Ge1 Li4 Pd4 (I4/mmm, No. 139); HSE06; lowest zone-center optical phonon frequency (negative if imaginary): 85.96 cm⁻¹
Au1 Cu4 Zr1 (F-43m, No. 216), -1.6% biaxial strain in the (111) plane; PET-MAD-S 1.6 (machine-learned potential); lowest zone-center optical phonon frequency (negative if imaginary): 102.7 cm⁻¹
Nb1 Pt2 (Cmcm, No. 63); SevenNet-0 (machine-learned potential); lowest zone-center optical phonon frequency (negative if imaginary): 25.33 cm⁻¹
N1 Zr1 (P-62m, No. 189), +1.2% biaxial strain in the (0001) plane; PBEsol; lowest zone-center optical phonon frequency (negative if imaginary): 137.8 cm⁻¹